First-principles data

| Formula | Space group | Case | Method | Remark | Electron effective mass [m_0] | experimental value |
|---|---|---|---|---|---|---|
| MoTe2 | - | 2D slab, +1.6% uniaxial strain in its plane, at right angles to a shortest lattice vector | DFT-LDA | - | 0.53 | - |
| TiSi2O6 | C2/c | - | GGA-PBE | doubtful | 6.65 | - |
| InAl4As4Sb | Imm2 | -2.4% uniaxial strain along [100] | DFT-LDA | - | 0.14 | - |
| ScInGa2O6 | R3 | -1.5% biaxial strain in the (0001) plane | DFT-LDA | - | 0.31 | - |
| Ga2AlN3 | P3m1 | -0.75% biaxial strain in the (0001) plane | GGA-PBEsol | - | 0.23 | - |
| HgTe | P3_221 | +2% biaxial strain in the (0001) plane | PBE+D3(BJ)-ATM+SOC | - | 0.41 | unstrained HgTe (cubic, F-43m): electron mass = 0.03 m_e |
| Bi2ScAlO6 | P4/mmm | at 10 GPa | GGA-PBEsol | - | 0.15 | - |
| ordered W0.75Mo0.25Te2 | P-6m2 | - | r²SCAN+rVV10 | doubtful | 0.49 | - |
| NaCrO2 | C2/m | -3% biaxial strain in the (001) plane | GGA-PBEsol | doubtful | 1.67 | - |
| SnGe7S2Se6 | Pm | +0.8% biaxial strain in the (001) plane | GGA-PBEsol | - | 0.23 | - |
| SiO2 | Pccn | - | GGA-PBE | - | 0.52 | SiO2 (amorphous): electron mass = 0.5 m_e (film, tunnelling effective mass, thermally grown thin oxide, Fowler-Nordheim tunnelling) |
| PbGeSSe | Pm | - | rev-vdW-DF2 | - | 0.35 | - |
| Mg2Pb | Fm-3m | at 4 GPa | mBJ | doubtful: the gap is so narrow that the bands may be inverted | 0.25 | Mg2Pb (Fm-3m) at ambient pressure: electron mass = 0.04 m_e |
| CsAu3O2 | P-3m1 | - | GLLB-SC | - | 2.13 | - |
| PbGeS2 | Pmc21 | - | rev-vdW-DF2 | - | 0.33 | - |
| Mg3Cd3S4Se2 | Cm | +3.38% shear strain between [010] and [001] | AM05 | doubtful | 0.26 | - |
| Bi4PO4I | C2/m | +2% biaxial strain in the (010) plane | GGA-PBEsol | - | 0.15 | - |
| ordered Hf0.25Ti0.75O2 | Cm | -1% biaxial strain in the (100) plane | GFN1-xTB (tight binding) | doubtful | 3.74 | - |
| Cs2MnSnTe4 | Fddd | +2.4% uniaxial strain along [010] | BLYP | - | 0.30 | - |
| CaPbCl4 | P4/nmm | - | GLLB-SC | - | 0.71 | - |
| RbKH4N2 | Pm | +1.5% uniaxial strain along [100] | PBE+D3(BJ) | - | 0.41 | - |
| Tl2InGaSe4 | I-42m | - | GGA-PBEsol | doubtful: the gap is so narrow that the bands may be inverted | 0.37 | - |
| ZnCdSeTe | Pmm2 | -1% uniaxial strain along [010] | GLLB-SC | - | 0.10 | - |
| Li2CdSiO4 | C222_1 | - | GGA-PBEsol | - | 0.47 | - |